Relaxed structures from a DFT study of the reaction O-H* + O-In(OH)2* → (O)2In(OH)* + H2O (condensation; following O-H* + InMe3 → O-InMe2* + CH4 and then O-InMe2* + H2O → O-InMe(OH)* + CH4 and then O-InMe(OH)* + H2O → O-In(OH)2* + CH4; the grafted In is bonded to one O and one OH of the surface) on amorphous SiO2 with 4.1 OH per nm²

They can include metastable forms, forms that only their symmetry keeps from distorting, and reference structures, such as a clean host or a free molecule. Many lattices were held, and may come from another functional. Learned potentials proposed many of the starting structures, and made any amorphous part.

A slab (2 C, 17 H, 1 In, 60 O and 29 Si atoms), relaxed in r2SCAN+rVV10 with the first 34 atoms held:
109
Lattice="12.0481 0 0 -0.1842 12.0409 0 0 0 25" pbc="T T F"
H 6.495 8.504 6
H 1.397 2.37 6.221
H 5.891 4.253 6.189
H 11.44 11.547 6.236
O 0.269 11.591 6.618
O 0.771 2.226 6.933
O 8.161 3.645 7.092
H 10.633 4.226 7.212
Si 6.606 3.958 7.436
Si 6.571 8.685 7.449
Si 0.771 0.764 7.654
O 7.192 10.182 7.744
H 2.94 4.14 7.884
Si 9.444 3.98 8.027
O 5.941 2.668 8.148
O 7.549 7.546 8.092
O 5.076 8.57 8.086
O 2.237 0.405 8.21
O 6.488 5.182 8.481
O 9.145 0.083 8.704
O 11.695 0.874 8.784
O 9.067 5.368 8.81
O 3.884 10.753 8.875
O 9.703 2.679 8.951
Si 7.654 6.183 8.968
Si 7.948 10.878 9.001
Si 3.326 0.06 9.347
Si 10.2 1.178 9.301
Si 4.285 9.267 9.312
O 8.806 9.659 9.647
O 2.968 8.441 9.835
O 6.863 11.426 10.101
O 5.329 9.28 10.562
O 2.308 11.819 10.685
Si 3.019 4.295 9.33
O 3.019 5.892 9.454
O 4.471 1.164 9.66
Si 5.367 2.515 9.668
O 4.387 3.748 9.991
O 1.811 3.596 10.159
O 7.331 6.409 10.543
Si 2.853 7.018 10.569
O 6.537 2.623 10.797
O 10.357 1.09 10.902
Si 9.193 9.479 11.218
O 1.405 6.782 11.266
O 10.678 10.004 11.506
O 11.736 3.268 11.557
O 4.132 7.028 11.58
Si 1.303 3.31 11.674
O 9.007 7.962 11.716
Si 7.106 11.496 11.706
O 9.052 3.185 11.758
Si 10.455 2.357 11.915
Si 4.959 8.402 11.91
O 7.979 0.864 12.023
Si 7.62 2.435 11.994
Si 7.661 7.088 11.967
Si 2.011 0.282 12.141
O 8.167 10.357 12.106
O 1.961 1.917 12.226
O 0.332 11.791 12.367
O 6.407 7.999 12.481
O 1.686 4.573 12.653
Si 1.168 6.124 12.734
O 5.856 11.357 12.725
Si 11.43 10.579 12.815
O 3.975 9.259 12.856
O 7.94 6.083 13.203
O 11.701 6.156 13.328
O 2.757 11.618 13.271
O 10.707 1.828 13.413
O 0.231 9.319 13.366
O 7.142 2.778 13.497
O 1.962 7.169 13.709
O 10.382 11.23 13.891
H 5.279 4.723 14.032
Si 3.367 10.274 13.961
Si 1.166 8.446 14.371
Si 5.928 11.35 14.379
Si 10.282 0.693 14.482
H 8.031 10.643 14.669
O 8.716 0.921 14.795
H 4.104 3.641 14.798
Si 8.186 6.57 14.751
O 9.712 7.113 14.827
O 6.181 0.811 14.934
Si 7.39 1.899 14.881
C 4.674 4.564 14.926
Si 11.212 6.553 14.853
O 2.287 9.484 14.887
O 7.131 10.372 14.889
O 4.567 10.705 14.938
H 3.984 5.4 15.05
H 7.121 8.585 15.08
O 7.131 7.636 15.305
O 0.151 7.736 15.423
H 8.298 4.415 15.671
O 11.178 0.821 15.824
O 11.218 5.239 15.805
O 7.964 5.33 15.783
H -0.025 4.721 15.871
O 7.438 2.862 16.125
H 10.826 1.358 16.538
In 5.992 4.395 16.61
C 6.242 4.751 18.698
H 6.357 5.822 18.87
H 7.145 4.235 19.025
H 5.391 4.391 19.275

A slab (2 C, 17 H, 1 In, 60 O and 29 Si atoms), relaxed in r2SCAN+rVV10 with the first 34 atoms held:
109
Lattice="12.0481 0 0 -0.1842 12.0409 0 0 0 25" pbc="T T F"
H 6.495 8.504 6
H 1.397 2.37 6.221
H 5.891 4.253 6.189
H 11.44 11.547 6.236
O 0.269 11.591 6.618
O 0.771 2.226 6.933
O 8.161 3.645 7.092
H 10.633 4.226 7.212
Si 6.606 3.958 7.436
Si 6.571 8.685 7.449
Si 0.771 0.764 7.654
O 7.192 10.182 7.744
H 2.94 4.14 7.884
Si 9.444 3.98 8.027
O 5.941 2.668 8.148
O 7.549 7.546 8.092
O 5.076 8.57 8.086
O 2.237 0.405 8.21
O 6.488 5.182 8.481
O 9.145 0.083 8.704
O 11.695 0.874 8.784
O 9.067 5.368 8.81
O 3.884 10.753 8.875
O 9.703 2.679 8.951
Si 7.654 6.183 8.968
Si 7.948 10.878 9.001
Si 3.326 0.06 9.347
Si 10.2 1.178 9.301
Si 4.285 9.267 9.312
O 8.806 9.659 9.647
O 2.968 8.441 9.835
O 6.863 11.426 10.101
O 5.329 9.28 10.562
O 2.308 11.819 10.685
Si 3.018 4.295 9.33
O 3.018 5.892 9.457
O 4.472 1.164 9.661
Si 5.367 2.515 9.668
O 4.386 3.748 9.991
O 1.81 3.596 10.16
O 7.329 6.41 10.542
Si 2.852 7.019 10.571
O 6.536 2.626 10.799
O 10.359 1.09 10.901
Si 9.194 9.477 11.217
O 1.406 6.783 11.271
O 10.681 9.998 11.5
O 11.735 3.269 11.559
O 4.131 7.03 11.583
Si 1.303 3.309 11.674
O 9.006 7.961 11.716
Si 7.108 11.495 11.706
O 9.054 3.184 11.763
Si 10.456 2.355 11.916
Si 4.959 8.403 11.911
O 7.981 0.863 12.016
Si 7.621 2.434 11.994
Si 7.659 7.088 11.967
Si 2.012 0.282 12.141
O 8.171 10.358 12.106
O 1.96 1.917 12.225
O 0.333 11.787 12.362
O 6.407 8.001 12.483
O 1.687 4.571 12.655
Si 1.17 6.122 12.739
O 5.86 11.356 12.729
Si 11.438 10.57 12.807
O 3.975 9.26 12.856
O 7.937 6.082 13.201
O 11.702 6.154 13.332
O 2.757 11.62 13.272
O 10.711 1.82 13.413
O 0.244 9.31 13.351
O 7.146 2.767 13.501
O 1.965 7.162 13.717
O 10.396 11.216 13.889
Si 3.366 10.275 13.961
H 4.974 4.006 14.287
Si 1.168 8.443 14.369
Si 5.929 11.345 14.384
Si 10.288 0.677 14.476
Si 8.182 6.563 14.75
H 8.027 10.632 14.677
O 8.718 0.889 14.772
O 9.705 7.119 14.822
O 6.187 0.804 14.943
Si 7.405 1.882 14.879
H 4.601 5.64 14.884
Si 11.206 6.558 14.853
O 2.286 9.484 14.887
O 7.126 10.359 14.894
O 4.564 10.705 14.939
H 7.114 8.57 15.098
C 4.648 4.583 15.154
O 7.122 7.62 15.315
O 0.145 7.742 15.419
H 3.652 4.253 15.455
H 8.315 4.402 15.639
O 11.172 0.814 15.825
O 11.206 5.249 15.81
O 7.975 5.312 15.772
H -0.041 4.723 15.872
O 7.492 2.835 16.127
H 10.808 1.35 16.534
In 6.077 4.347 16.733
C 6.537 4.621 18.797
H 7.419 4.02 19.019
H 6.76 5.673 18.981
H 5.716 4.316 19.446

A slab (2 C, 17 H, 1 In, 60 O and 29 Si atoms), relaxed in r2SCAN+rVV10 with the first 34 atoms held:
109
Lattice="12.0481 0 0 -0.1842 12.0409 0 0 0 25" pbc="T T F"
H 6.495 8.504 6
H 1.397 2.37 6.221
H 5.891 4.253 6.189
H 11.44 11.547 6.236
O 0.269 11.591 6.618
O 0.771 2.226 6.933
O 8.161 3.645 7.092
H 10.633 4.226 7.212
Si 6.606 3.958 7.436
Si 6.571 8.685 7.449
Si 0.771 0.764 7.654
O 7.192 10.182 7.744
H 2.94 4.14 7.884
Si 9.444 3.98 8.027
O 5.941 2.668 8.148
O 7.549 7.546 8.092
O 5.076 8.57 8.086
O 2.237 0.405 8.21
O 6.488 5.182 8.481
O 9.145 0.083 8.704
O 11.695 0.874 8.784
O 9.067 5.368 8.81
O 3.884 10.753 8.875
O 9.703 2.679 8.951
Si 7.654 6.183 8.968
Si 7.948 10.878 9.001
Si 3.326 0.06 9.347
Si 10.2 1.178 9.301
Si 4.285 9.267 9.312
O 8.806 9.659 9.647
O 2.968 8.441 9.835
O 6.863 11.426 10.101
O 5.329 9.28 10.562
O 2.308 11.819 10.685
Si 3.022 4.295 9.329
O 3.021 5.892 9.454
O 4.471 1.165 9.661
Si 5.369 2.514 9.669
O 4.391 3.75 9.99
O 1.815 3.593 10.157
O 7.33 6.408 10.543
Si 2.854 7.018 10.569
O 6.537 2.622 10.802
O 10.363 1.094 10.901
Si 9.192 9.478 11.218
O 1.407 6.779 11.268
O 11.737 3.279 11.549
O 10.676 10.003 11.508
O 4.132 7.029 11.581
Si 1.305 3.31 11.671
O 9.008 7.961 11.712
Si 7.108 11.499 11.706
O 9.053 3.188 11.761
Si 10.458 2.366 11.909
Si 4.961 8.401 11.911
O 7.991 0.863 12.014
Si 7.622 2.432 11.997
Si 7.661 7.087 11.966
Si 2.009 0.279 12.142
O 8.163 10.354 12.107
O 1.953 1.914 12.224
O 0.332 11.785 12.371
O 6.409 7.998 12.481
O 1.693 4.569 12.653
Si 1.175 6.12 12.736
O 5.859 11.371 12.728
Si 11.428 10.575 12.819
O 3.979 9.261 12.857
O 7.944 6.085 13.203
O 11.708 6.145 13.332
O 2.757 11.617 13.271
O 10.724 1.837 13.405
O 0.227 9.313 13.373
O 7.15 2.762 13.503
O 1.966 7.168 13.709
O 10.377 11.227 13.893
Si 3.37 10.275 13.962
H 5.3 4.691 14.133
Si 1.168 8.441 14.372
Si 5.932 11.35 14.383
Si 10.296 0.706 14.47
H 8.025 10.598 14.59
Si 8.201 6.58 14.747
O 8.726 0.895 14.782
Si 11.204 6.557 14.847
O 9.716 7.16 14.802
Si 7.41 1.888 14.891
O 2.286 9.485 14.886
O 7.133 10.358 14.873
O 4.568 10.708 14.94
O 6.196 0.803 14.956
H 4.068 3.739 14.983
C 4.718 4.614 15.054
H 7.109 8.571 15.093
H 4.104 5.509 15.17
O 7.13 7.623 15.316
O 0.155 7.728 15.424
H 8.385 4.434 15.656
H 11.841 4.582 15.745
O 11.224 0.972 15.771
O 11.153 5.248 15.799
O 8.019 5.332 15.777
O 7.483 2.848 16.132
H 10.955 0.601 16.613
In 6.09 4.396 16.683
C 6.472 4.66 18.764
H 7.553 4.741 18.891
H 5.992 5.558 19.153
H 6.114 3.794 19.322

A slab (2 C, 17 H, 1 In, 60 O and 29 Si atoms), relaxed in r2SCAN+rVV10 with the first 34 atoms held:
109
Lattice="12.0481 0 0 -0.1842 12.0409 0 0 0 25" pbc="T T F"
H 6.495 8.504 6
H 1.397 2.37 6.221
H 5.891 4.253 6.189
H 11.44 11.547 6.236
O 0.269 11.59 6.618
O 0.771 2.226 6.933
O 8.161 3.645 7.092
H 10.634 4.226 7.212
Si 6.606 3.958 7.436
Si 6.571 8.685 7.449
Si 0.771 0.764 7.654
O 7.192 10.182 7.744
H 2.94 4.14 7.884
Si 9.444 3.98 8.027
O 5.941 2.668 8.148
O 7.549 7.546 8.092
O 5.076 8.57 8.086
O 2.237 0.405 8.21
O 6.488 5.182 8.481
O 9.145 0.083 8.704
O 11.695 0.874 8.784
O 9.067 5.368 8.81
O 3.884 10.753 8.875
O 9.703 2.679 8.951
Si 7.654 6.183 8.968
Si 7.948 10.878 9
Si 3.326 0.06 9.346
Si 10.2 1.178 9.301
Si 4.285 9.267 9.312
O 8.806 9.659 9.647
O 2.968 8.441 9.835
O 6.863 11.426 10.101
O 5.329 9.28 10.562
O 2.308 11.819 10.685
Si 3.021 4.292 9.325
O 3.016 5.888 9.452
O 4.471 1.164 9.661
Si 5.365 2.515 9.668
O 4.389 3.75 9.992
O 1.814 3.567 10.134
O 7.314 6.415 10.534
Si 2.852 7.016 10.565
O 6.532 2.618 10.803
O 10.355 1.102 10.904
Si 9.184 9.469 11.221
O 1.402 6.782 11.254
O 11.733 3.292 11.53
O 10.665 9.998 11.529
O 4.134 7.024 11.573
Si 1.304 3.307 11.651
O 8.991 7.955 11.709
Si 7.101 11.498 11.706
O 9.038 3.192 11.768
Si 10.453 2.387 11.895
Si 4.959 8.396 11.911
O 7.978 0.864 12.031
Si 7.609 2.436 12.002
Si 7.65 7.072 11.968
Si 2.002 0.269 12.142
O 8.163 10.359 12.112
O 1.931 1.905 12.22
O 0.326 11.767 12.376
O 6.404 7.994 12.493
O 1.715 4.568 12.613
Si 1.174 6.112 12.721
O 5.853 11.355 12.725
Si 11.425 10.56 12.838
O 3.972 9.255 12.853
O 7.934 6.035 13.164
O 11.716 6.125 13.307
O 2.744 11.606 13.276
O 10.733 1.862 13.397
O 0.2 9.3 13.412
O 7.119 2.761 13.509
O 1.973 7.162 13.687
O 10.385 11.245 13.918
Si 3.353 10.257 13.965
Si 10.283 0.728 14.441
Si 1.157 8.404 14.385
H 7.97 10.376 14.403
Si 5.931 11.297 14.379
Si 8.276 6.449 14.719
O 9.736 7.177 14.704
O 8.736 0.95 14.799
H 1.773 2.711 14.779
Si 11.201 6.489 14.843
O 7.118 10.283 14.85
Si 7.37 1.871 14.871
O 2.272 9.464 14.888
O 4.552 10.692 14.941
O 6.215 0.747 14.967
H 7.033 8.307 15.127
O 7.142 7.377 15.374
O 0.169 7.658 15.432
H 2.328 4.233 15.505
O 8.424 5.1 15.621
C 1.891 3.256 15.716
O 11.103 5.181 15.746
O 11.223 1.06 15.753
H 9.381 4.967 15.839
H 7.625 3.729 16.037
O 7.342 2.793 16.17
H 2.559 2.693 16.369
H 11.056 0.538 16.545
In -0.021 3.483 16.617
H 9.651 2.937 17.738
C 10.627 3.139 18.187
H 10.913 2.297 18.819
H 10.548 4.036 18.803
